Calculated properties

compound; system; method; remark; electric quadrupole coupling constant C_Q of the O-17 nucleus [MHz]; EFG asymmetry parameter η
amorphous InGaZnO4 (cooled at 3 K/ps); "O atom (bonded to 2 In and 1 Zn; 2.94 Å from the defect) at an O vacancy holding one H (charge -1; as H on metal; the missing O was bonded to 2 Ga and 1 Zn; nearest metals Zn at 1.4 Å, Ga at 1.4 Å, Ga at 2.0 Å, Zn at 3.4 Å and Zn at 3.7 Å)"; r²SCAN; "such values missed their lab check; a learned potential made the glass; it may ionize in a larger cell; metals trap two of the electrons, and in HSE06 such forms are almost never as stable as charge +1"; 5.99; 0.32